Calculated properties

Q: What does r²SCAN+rVV10 give for AlSeBr7 (space group Pc)?
A: The electron effective mass is 2.40 m_e.

Q: What does r²SCAN+U give for SrAg2FeF8 (space group P2/m)?
A: The electron effective mass is 4.20 m_e.

Q: What does DFT-r2SCAN give for LiTaS3 (space group C2/m)?
A: The electron effective mass is 1.10 m_e.

Task: estimate the DFT-r2SCAN result for K3Cu2PdF9 (space group P4/mmm).
Answer: electron effective mass 3.20 m_e